Computed values

- Si(100)-(2×1), with one H on each dimer atom, surface Si atom (bonded to H and 2 Si, and to C of the adsorbate; 0.1 Å above the adsorbate-free surface's top heavy atom) beside reacted GaMe3 (split into C2H6Ga (on Si) and CH3 (on Si)), coverage 0.85 per nm²: HSE06 ΔSCF on r2SCAN+rVV10 geometries (remark: its lab check passed, but had no case like this; other products may be lower) core-level Si 2p3/2 binding energy (from the vacuum level of the adsorbate-free surface, calibrated to one measured line) 104.44 eV, core-level Si 2p3/2 binding-energy shift (relative to the substrate's own line) 0.53 eV
- clean NiSi(010) (Pnma setting, b the shortest axis), surface Si atom (bonded to 4 Ni, and to N of the adsorbate; 0.1 Å above the adsorbate-free surface's top heavy atom) beside adsorbed atomic N, coverage 0.89 per nm²: RPBE ΔSCF on r2SCAN+rVV10 geometries (remark: its lab check passed, but had no case like this; the thin slab distorts; the surface is metastable, as it has a lower form) core-level Si 2p3/2 binding energy (from the Fermi level, calibrated to one measured line) 99.72 eV, core-level Si 2p3/2 binding-energy shift (relative to the substrate's own line) 0.04 eV
- bare C54-phase TiSi<sub>2</sub>(001), surface Si atom (bonded to 4 Ti and Si, and to Hf of the adsorbate; level with the adsorbate-free surface's top heavy atom; one of 2 alike) beside intact adsorbed Hf(NMe2)4, coverage 0.64 per nm²: RPBE ΔSCF on r2SCAN+rVV10 geometries (remark: its lab check passed, but had no case like this; the thin slab distorts; the surface is metastable, as it has a lower form) core-level Si 2p3/2 binding energy (from the Fermi level, calibrated to one measured line) 99.08 eV, core-level Si 2p3/2 binding-energy shift (relative to the substrate's own line) 0.00 eV
- α-cristobalite SiO<sub>2</sub>(101) surface with 4.9 single silanol groups per nm², Si atom (in C4H12NOSi; bonded to O, N and C, and to O of the surface) of the adsorbed product of the step O-SiMe2(NMe2)* + N2O → O-SiMe(NMe2)(OMe)* + N2 (earlier: SiMe2(NMe2)2 binds at O-H and loses NMe2 as HNMe2), coverage 0.61 per nm²: PBEsol ΔSCF on r2SCAN+rVV10 geometries (remark: its lab check passed, but had no case like this; the product may have lower forms) core-level Si 2p3/2 binding energy (from the vacuum level of the adsorbate-free surface, calibrated to one measured line) 107.59 eV, core-level Si 2p3/2 binding-energy shift (relative to the substrate's own line) -0.82 eV
- clean β-Si<sub>3</sub>N<sub>4</sub>(0001) surface, surface Si atom (bonded to 3 N, and to O of the adsorbate; 0.2 Å below the adsorbate-free surface's top heavy atom; one of 2 alike) beside reacted acetylacetone (enol) (split into C5H7O2 (on N and Si) and H (on N)), coverage 0.67 per nm²: r2SCAN ΔSCF on r2SCAN+rVV10 geometries (remark: its lab check passed, but had no case like this; the surface is metastable, as it has a lower form; other products may be lower) core-level Si 2p3/2 binding energy (from the vacuum level of the adsorbate-free surface, calibrated to one measured line) 107.51 eV, core-level Si 2p3/2 binding-energy shift (relative to the substrate's own line) 0.70 eV, initial-state part of the Si 2p3/2 shift (relative to the substrate's own line) 0.45 eV, final-state (screening) part of the Si 2p3/2 shift (relative to the substrate's own line) 0.25 eV
- clean (001)-oriented monoclinic HfO<sub>2</sub> surface, Si atom (in C3H9Si; bonded to 3 C, and to O of the surface) of reacted SiMe3Cl (split into C3H9Si (on O) and Cl (on Hf)), coverage 0.95 per nm²: HSE06 ΔSCF on r2SCAN+rVV10 geometries (remark: its lab check passed, but had no case like this; the surface is metastable, as it has a lower form; other products may be lower) core-level Si 2p3/2 binding energy (from the vacuum level of the adsorbate-free surface, calibrated to one measured line) 106.20 eV
- bare CoSi2(111), ending in a Si-Co-Si trilayer, surface Si atom (bonded to 3 Co and 3 Si, and to O of the adsorbate; 0.1 Å below the adsorbate-free surface's top heavy atom) beside reacted CF3COOH (split into OH (on Co and Si) and C2F3O (on Co and Si)), coverage 0.91 per nm²: PBEsol ΔSCF on r2SCAN+rVV10 geometries (remark: its lab check passed, but had no case like this; other products may be lower) core-level Si 2p3/2 binding energy (from the Fermi level, calibrated to one measured line) 99.89 eV, core-level Si 2p3/2 binding-energy shift (relative to the substrate's own line) 0.31 eV
- pristine Ir(111), Si atom (in Cl3Si; bonded to 3 Cl, and to Ir of the surface) of reacted SiCl4 (split into Cl3Si (on Ir) and Cl (on Ir)), coverage 0.98 per nm²: PBEsol ΔSCF on r2SCAN+rVV10 geometries (remark: its lab check passed, but had no case like this; other products may be lower) core-level Si 2p3/2 binding energy (from the Fermi level, calibrated to one measured line) 101.31 eV
- pristine Cu(111), Si atom (bonded to 3 H, and to 2 Cu of the surface; one of 2 alike) of intact adsorbed Si3H8, coverage 1.14 per nm²: PBEsol ΔSCF on r2SCAN+rVV10 geometries (remark: its lab check passed, but had no case like this; partly dissociated, with a bond stretched by over 18%) core-level Si 2p3/2 binding energy (from the Fermi level, calibrated to one measured line) 99.86 eV
- gaseous (bis(trimethylsilyl)amido)diethylindium (InEt2(hmds)), Si atom (bonded to N and 3 C; one of 2 alike), isolated molecule: r2SCAN ΔSCF on r2SCAN+rVV10 geometries (remark: its lab check passed, but lacked some of these elements) core-level Si 2p3/2 binding energy (from the vacuum level, calibrated to one measured line) 105.45 eV, core-level Si 2p3/2 binding-energy shift (relative to Si bonded to 4 H in gaseous SiH4) -1.65 eV, initial-state part of the Si 2p3/2 shift (relative to Si bonded to 4 H in gaseous SiH4) -0.77 eV, final-state (screening) part of the Si 2p3/2 shift (relative to Si bonded to 4 H in gaseous SiH4) -0.88 eV
- bare Ru(0001), Si atom (bonded to O and 3 C) of intact adsorbed SiMe3(OMe), coverage 0.99 per nm²: RPBE ΔSCF on r2SCAN+rVV10 geometries (remark: its lab check passed, but had no case like this; the hole is probably overscreened in this small cell) core-level Si 2p3/2 binding energy (from the Fermi level, calibrated to one measured line) 101.28 eV
- Si<sub>0.5</sub>Ge<sub>0.5</sub>(100)(2×1) surface with one hydrogen atom bonded to each end of every dimer, surface Si atom (bonded to 3 Ge, and to Si of the adsorbate; 0.1 Å above the adsorbate-free surface's top heavy atom) beside the adsorbed product of the step Si-H* + SiMe3(NMe2) → Si-SiMe3* + HNMe2, coverage 0.82 per nm²: PBEsol ΔSCF on r2SCAN+rVV10 geometries (remark: its lab check passed, but had no case like this; one random arrangement of the alloy; the product may have lower forms) core-level Si 2p3/2 binding energy (from the vacuum level of the adsorbate-free surface, calibrated to one measured line) 103.96 eV, core-level Si 2p3/2 binding-energy shift (relative to the substrate's own line) -0.12 eV